First-principles data

- amorphous Zr2Al2O7, reaction Al-O + H2 → Al-H + H-O of one molecule with one Al-O bond, at one 1.73 Å bond picked as typical, with the attacked Al bonded to 4 O, and the leaving O to 2 Al and 1 Zr at angles of 117° and 130° to the bond, with the molecule beside it, before it reacts: r2SCAN+rVV10 (remark: a learned potential made the glass; other bonds change too) Al–O distance (attacked atom to leaving atom) 1.74 Å, distance of the molecule's attacking hydrogen atom from the attacked aluminum atom 2.38 Å, distance between the attacking H of the molecule and the transferred H 0.74 Å, distance between the leaving-group oxygen and the transferring hydrogen 2.11 Å